First-principles data

[DFT (LDA)] Ni3GeTe2, two-dimensional (2D) nanosheet, two monolayers stacked with a 180° twist, tellurium above germanium: mean density of states in a window of roughly ±0.2 eV centred on EF = 0.584 states/eV per atom, bilayer E_bind per unit area = 0.396 J/m²
[DFT (LDA)] Mn2SSe2, two-dimensional (2D) nanosheet, 180°-twisted bilayer, Se-on-Se stacking: mean density of states in a window of roughly ±0.2 eV centred on EF = 0.816 states/eV per atom, spin polarization around the Fermi energy = 17.66 %, max. atomic spin moment ms = 3.031 μB, bilayer E_bind per unit area = 0.187 J/m²
[r²SCAN+D3(BJ)] BiHfTe, two-dimensional (2D) nanosheet, two monolayers in the same orientation, tellurium above hafnium: mean density of states in a window of roughly ±0.2 eV centred on EF = 0.431 states/eV per atom, bilayer E_bind per unit area = 0.380 J/m²
[DFT (LDA)] Ni2AsSe2, two-dimensional (2D) nanosheet, two monolayers in the same orientation, selenium above arsenic: mean density of states in a window of roughly ±0.2 eV centred on EF = 0.551 states/eV per atom